Simulation summary

crystal  system  method  remark  Ec,int from the path's maximum slope, forward direction [MV/cm]  Ec,int from the path's maximum slope, backward direction [MV/cm]
wurtzite GaN alloyed with Mg and Ta at 4.17% and 2.08% of the cation sites, respectively  zero stress, single Ga45Mg2TaN48 SQS, homogeneous polarization switching via the nonpolar h-BN-like phase  LDA  the same calculation in r2SCAN+rVV10 missed its lab check; real films switch at far lower fields  37.2  37.4
wurtzite AlN with In on 4.17% of the cation sites and Gd on 4.17% of the cation sites  stress-free, one quasi-random Al44In2Gd2N48 cell, uniform polarization reversal through the layered hexagonal structure  LDA  the same calculation in r2SCAN+rVV10 missed its lab check; real films switch at far lower fields  29.0  28.0
polar o-HfO2 with 6.25% of the cations replaced by Y and 1.56% of the O sites left vacant as compensation  uniform cation-plane-crossing switching path through Pbcm (oxygen crosses), (001) film, ε_biax = +2%, one quasirandom Hf30Y2O63 cell  PBEsol  the same calculation in r2SCAN+rVV10 missed its lab check; real films switch at far lower fields  17.7  17.3
polar Pca2₁ Hf0.5Zr0.5O2 with cation-site Al and anion-site Cl fractions of 6.25% and 3.12% respectively  no applied stress, one quasirandom Hf15Zr15Al2O62Cl2 supercell, single-domain homogeneous reversal, Pbcm-mediated, O crossing from one side of the cation planes to the other  r2SCAN  the same calculation in r2SCAN+rVV10 missed its lab check; real films switch at far lower fields  18.9  18.6